Simulation summary

At the HSE06 on r²SCAN geometries level, an O atom (bonded to 3 In and 1 Zn; 3.71 Å from the defect) at an O vacancy holding two H (charge +2; as one H on metal and a hydroxyl; the missing O was bonded to 4 In; nearest metals In at 2.0 Å, In at 2.2 Å, In at 2.3 Å, In at 2.5 Å and Ga at 3.5 Å) in amorphous mixed oxide of indium, gallium and zinc in the atomic proportions 3:1:2 (remark: such values missed their lab check; a learned potential made the glass; includes a lasting rearrangement of the glass) shows an electric quadrupole coupling constant C_Q of the O-17 nucleus of -1.85 MHz. According to HSE06-D3(BJ)//r²SCAN+rVV10, butanethiol adsorbed on Si0.5Ge0.5(100), with OH on each dimer's Si and H on its Ge, on alternate sides of the row (1.22 nm² cell) (remark: not checked against measurements; one random arrangement of the alloy) has a ΔE_ads for the molecularly adsorbed state (negative = stable) of -0.74 eV. According to HSE06, the vacancy-vacancy pair (V_Hf–V_O) in monoclinic HfO2 (P21/c) (charge -1, spin 1/2, on the O site with 3 Hf at a mean 2.08 Å, about C1 symmetry, nucleus: O with 4 Hf at 2.14 to 2.26 Å, 2.74 Å from the atom with the most spin) (remark: this charge is never the stable one) has a ¹⁷O A-tensor eigenvalue of smallest magnitude of -2.28 MHz, an intermediate-magnitude principal value of the ¹⁷O hyperfine tensor of -2.31 MHz, an oxygen-17 hyperfine interaction tensor eigenvalue farthest from zero of -12.8 MHz and a core-polarization contribution to the ¹⁷O isotropic hyperfine coupling constant of 2.59 MHz. At the r²SCAN on HSE06 geometries level, the F-H pair (F_i–H_i) in c-In2O3 (charge +1, spin 1/2, about C1 symmetry, nucleus: In with 6 O at 2.10 to 2.22 Å, 2.22 Å from the atom with the most spin) (remark: the defect's images may have set the spin's place; the isotropic part lacks core polarization) shows an isotropic part of the ¹¹⁵In hyperfine interaction of -217 MHz and a ¹¹⁵In dipolar hyperfine coupling T (A∥ = A_iso + 2T) of 4.51 MHz. At the r²SCAN+rVV10//rev-vdW-DF2 level, the reaction Al(CH3)3* + TiBr4* → Al(CH3)3Br* + TiBr3* on Al-terminated γ-TiAl(110) (remark: the same calculation in rev-vdW-DF2 missed its lab check; the energy of spin polarization is rev-vdW-DF2's; may be too high, as its change with spin is borrowed; the path may rise further; a much lower path may exist; only an estimate, as no saddle converged; the slab's lower magnetic state isn't used) shows an activation barrier with respect to the separately adsorbed reactants of 2.86 eV. According to DD-r²SCAN, Sn on Ti's site in anatase TiO2 (I41/amd) (in its lowest form at each charge) (remark: the supercell may bias an open shell's anisotropy; not checked against measurements) has a rate of change of the formation energy with equibiaxial tensile strain in (001), charge +1, Fermi level at the top of the valence band of -77 meV/%, a strain sensitivity of the defect formation energy under [100] uniaxial tensile stress, signed minimum over orientations (q = +1, Fermi level at VBM) of -68 meV/% and an upper limit over orientations of the formation energy vs. tensile strain slope, uniaxial stress along [100], charge +1, Fermi energy at the valence band edge of 6 meV/%. At the HSE06 level, O vacancy decorated with 2 H atoms near the (001) interface of monoclinic HfO2 on amorphous SiO2 (1.5 Å into the monoclinic HfO2 from interface 1) (remark: one site in one model) shows an integrated spin density in charge state -1 of 1 μB and a highest Hirshfeld atomic spin density, on Hf, q = -1 of 0.51 μB. According to ωB97M-V//ωB97X-D3(BJ), gas-phase negative ion formation via e⁻ + RuO2I2 → RuOI2 + O⁻ (remark: not checked against measurements; unsure, as CCSD(T) disagrees; a ground state's spin is unsure) has a thermochemical onset at 0 K of 2.34 eV. According to HSE06 (relaxed in HSE06), chlorine incorporated in place of oxygen in an amorphous InGaZnO4 network quenched at 3 kelvin per picosecond (remark: a learned potential made the glass; not checked against measurements) has a SD over sites of the energy of incorporation from ½Cl2 into an existing oxygen vacancy (charge 0 before, +1 after, Fermi level at the conduction band edge) of 0.58 eV and a SD over sites of the energy of incorporation from ½Cl2 into an existing oxygen vacancy (charge +2 before, +1 after, Fermi level at the conduction band edge) of 0.72 eV. According to r²SCAN+rVV10, one H2O molecule in amorphous SiO2 (at one cell's bottleneck, in a ring of 11 Si and 11 O atoms, centred 2.18 Å from the nearest atom of the undisturbed glass, closest contact H to O 1.71 Å) (remark: this method missed its lab check on average over such films; a learned potential made the glass; a lower path may be missing; the top is approximate, as no saddle converged) has a percolation barrier for permeation through the glass, measured from the free gas of 0.14 eV, a migration energy Em (deepest site to the peak of the lowest-barrier path across the glass) of 0.73 eV and a ΔE_ZPE for the barrier to permeation of 0.10 eV. At the PBEsol level, wurtzite AlN with Ca on 2.08% of the cation sites and O on 2.08% of the anion sites (stress-free, one quasi-random Al47CaN47O cell) shows a c-axis longitudinal speed of sound under open-circuit conditions of 10.62 km s⁻¹. According to HSE06+rVV10 on r²SCAN+rVV10 geometries, lone platinum atom on a free-standing one-layer 1H-MoSe2 membrane with one missing Se atom in the top face (remark: not checked against measurements) has a penetration barrier from above, relative to the landing site of 4.24 eV and an energy barrier for penetration through the sheet from below, measured from the landing site of 1.19 eV. At the PBE0-D3(BJ)//ωB97X-D3(BJ) level, the pre-reaction complex of the gas-phase oxidative addition Rh(CH2CHCH2)(CO) + HI → RhH(CH2CHCH2)I(CO) (singlet) (remark: not checked against measurements) shows a ΔH(298 K) relative to separated reactants of -86.7 kJ/mol. At the detailed balance with unit sticking on r²SCAN+rVV10//rev-vdW-DF2 level, RuO4/Ru(10-11) (remark: the same calculation in rev-vdW-DF2 missed its lab check on binding energies; some starts fell apart, so it may be short-lived) shows a log10 of the desorption rate constant in s⁻¹ at 200 °C of -57.5, a log10 of the desorption rate constant in s⁻¹ at 300 °C of -44.6 and a log10 of the desorption rate constant in s⁻¹ at 400 °C of -35.5. According to RPBE//rev-vdW-DF2, the dissociation of cyclo[C(CH2CH3)(SiI3)CHCHCHCH]* into cyclo[C(CH2CH3)(SiI2)CHCHCHCH]* and I* on the Si-terminated IrSi(011) surface (axes b < a < c) (remark: not checked against measurements) has an energy of reaction with all species adsorbed separately of -1.66 eV. According to r²SCAN ΔSCF on r²SCAN+rVV10 geometries, an Al atom (in C4H10Al; bonded to 2 C, and to 3 N of the surface) of the adsorbed product of the step N-H* + AlEt3 → N-AlEt2* + C2H6 on β-Si3N4(0001) with 6.0 NH2 and 6.0 NH per nm² (coverage 0.67 per nm²) (remark: its lab check passed, but had no case like this; its calibration, in a metal, may not carry over; the product may have lower forms) has an Al 2p3/2 BE (vs. E_vac of the adsorbate-free surface, one-point calibration to experiment) of 76.51 eV. According to PBEsol, the band of the symmetric Si-H stretch of SiH2 bonded to C and Si (one mode per cell) at the reacting site before the step SiH2CH3* → SiH* + CH4(g) (at two bonded surface atoms (Si-SiH2CH3 and Si-H)) on otherwise hydrogen-covered silicon (110) face (1.3 nm² cell) has an average length of the bonds undergoing the stretching vibration of 1.502 Å. At the HSE06+rVV10 on r²SCAN+rVV10 geometries level, one Re atom on free-standing pristine monolayer 1H-WS2 (where it lands, in a periodic sheet of 81 atoms) shows a highest occupied molecular orbital (HOMO) energy with respect to the vacuum on the atom's side of the sheet of -5.20 eV and a LUMO level, with the atom-side vacuum level as zero of -4.00 eV. According to harmonic transition-state theory on RPBE//rev-vdW-DF2, the surface reaction CH3C(O)2CHC(CH3)O(ads) + O(ads) → CH3C(O)2CHC(CH2)O(ads) + OH(ads) on Rh(211) has a 200 °C forward rate constant per site at unit coverages, log10(k/s⁻¹) of 2.4, a 300 °C forward rate constant per site at unit coverages, log10(k/s⁻¹) of 4.1, a 400 °C forward rate constant per site at unit coverages, log10(k/s⁻¹) of 5.3 and a common logarithm of the rate constant of the back reaction in s⁻¹ per site, at 300 °C and unit coverages of 1.0. At the B2GP-PLYP-D3(BJ)//ωB97X-D3(BJ) level, the gas-phase dissociative ionization e⁻ + SiH(NsBu2) → Si(NsBu2) + H⁺ + 2 e⁻ (remark: not checked against measurements) shows a thermochemical onset at 0 K of 16.75 eV. According to r2SCAN, SrAuCd (Pnma) (r2SCAN structure, axes b < a < c) has a Sharvin conductance per unit area through the (111) plane of 0.439 ×10¹⁵ S/m². At the PBE0-D3(BJ) on r²SCAN+rVV10 geometries level, one Xe atom in hydrogenated amorphous carbon (a-C:H, 36 at.% H, C96H54 cell) (at one cell's lowest site, centred 2.79 Å from the nearest atom of the undisturbed glass, closest contact Xe to H 2.85 Å) (remark: not checked against measurements; the glass is a bond-switching model) shows a binding energy of the dissolved species in the host (free gas as zero, negative if bound) of -0.38 eV. According to r2SCAN, a Ga atom (bonded to 5 O at 1.83 to 2.02 Å) in amorphous mixed oxide of indium, gallium and zinc in the atomic proportions 1:4:1 (defect-free, quenched sample 1) (remark: such values missed their lab check; a learned potential made the glass) has a C_Q(⁷¹Ga) of -18.7 MHz and an asymmetry parameter of the nuclear quadrupole interaction of 0.67. According to HSE06-D3//r²SCAN+rVV10, NO2 adsorbed on hydroxylated α-Al2O3(0001), with 15.3 bridging OH per nm² (coverage 0.73 per nm², intact) (remark: not checked against measurements) has an adsorption energy E_ads (negative = exothermic) of -0.30 eV.